Simulation summary

## the gas-phase abstraction Si(CH3)4 + Br → Si(CH2)(CH3)3 + HBr
ωB97X-D3(BJ) results
C-H distance (reacting bond in the first reactant): 1.10 Å
C-H Mayer bond order (reacting bond in the first reactant): 0.93
Hirshfeld charge on the C at the reaction site in the first reactant: -0.24 e

## Rh(Me-amd)(CO)2(g) + NH2(g) → Rh(CH3NC(CH3)NCH2)(CO)2(g) + NH3(g), Me-amd: N,N'-dimethylacetamidinate
ωB97X-D3(BJ) results
C-H distance (reacting bond in the first reactant): 1.10 Å
C-H Mayer bond order (reacting bond in the first reactant): 0.96
Hirshfeld charge on the Rh in the first reactant: 0.22 e
Hirshfeld charge on the C at the reaction site in the first reactant: -0.07 e

## the reactant complex of the gas-phase abstraction Ru(EtCp)(dmpd) + F → Ru(cyclo[C(CHCH3)CHCHCHCH])(dmpd) + HF, doublet; dmpd: 2,4-dimethylpentadienyl
ωB97X-D3(BJ) results
C-H distance (bond that the reaction breaks): 1.10 Å
C-H Mayer bond order (bond that the reaction breaks): 0.93
F-H distance (bond that the reaction forms): 2.82 Å
F-H Mayer bond order (bond that the reaction forms): 0.00

## reactant complex of the gas-phase abstraction Cu(P(CH3)3)(acac) + CH3 → Cu(CH3C(O)CHC(CH2)O)(P(CH3)3) + CH4, doublet; acac: acetylacetonate
ωB97X-D3(BJ) results
C-H distance (bond that the reaction breaks): 1.10 Å
C-H Mayer bond order (bond that the reaction breaks): 0.96
C-H distance (bond that the reaction forms): 5.05 Å
C-H Mayer bond order (bond that the reaction forms): 0.00